DFT results

formula & case & functional & remark & result \\
\hline
GaN(0001) with 0.75 ML OH and 0.25 ML H$_2$O on the uppermost Ga atoms (ML per top Ga) & reaction O-H* + Ti(NMe2)4 → O-Ti(NMe2)3* + HNMe2 (first ligand exchange), A = 1.05 nm² per surface cell & rev-vdW-DF2//r2SCAN+rVV10 & not checked against measurements; includes a rearrangement after desorption; other bonds change too; the polar slab has an unscreened field & desorption energy of the volatile product -0.96 eV \\
α-SiO$_2$ (cristobalite) (101) functionalized with 4.9 NH$_2$ groups per nm² & etch step (*O)3Si(OH) + H2O(g) + H2O(g) → (*O)2Si(OH)2 + *OH + H2O(g) (H2O breaking the Si-O back bond, with a second H2O as the proton's relay), simulation cell of 1.63 nm² & HSE06-D3(BJ)//r2SCAN+rVV10 with a ωB97M-V cluster correction & not checked against measurements; a better way to the gas may need less; the surface is metastable, as it has a lower form & E$_{des}$ of the gaseous product 0.40 eV \\
amorphous Si3N4 with 4.3 NH2 and 4.3 NH per nm² & etch step (*N)2Si(OH)2 + H2O(g) + H2O(g) → (*N)Si(OH)3 + *NH + H2O(g) (H2O breaking the Si-N back bond, with a second H2O as the proton's relay; once the site has reacted with 1 H2O), at the Si that starts bonded to O at 1.65, O at 1.66, N at 1.74 and N at 1.74 Å, whose 1.74 Å bond breaks, 1.16 nm² cell & HSE06-D3(BJ)//r2SCAN+rVV10 & not checked against measurements; a better way to the gas may need less; its edge-sharing tetrahedra may be unusually reactive; one patch of a glass that a learned potential made; one site of one small amorphous model; the surface is metastable, as it has a lower form & E$_{des}$ of the gaseous product 0.34 eV \\
Cl-terminated Si(100)-(2×1), one Cl per dimer atom & etch step (*Si)SiCl3 + Br(g) → *Si• + SiBrCl3(g) (Br• breaking the last Si-Si back bond; once the site has reacted with 2 Cl2), surface area of 1.18 nm² per cell & RPBE//r2SCAN+rVV10 & not checked against measurements; includes the strain of a crowded layer; its electronic state is in doubt & energy to desorb the gaseous product -0.19 eV \\
W(110) with 0.9 F per nm² on its terrace & etch step *WF5 + *F → WF6(g) (the W is an adatom, and takes F from the terrace), 1.13 nm² cell & r2SCAN+rVV10 & not checked against measurements & energy to desorb the gaseous product 2.09 eV \\